Computed values

Nb3AlCN3 (Pmm2) by MACE-MPA-0 (machine-learned potential) → ΔE_f -0.76 eV atom⁻¹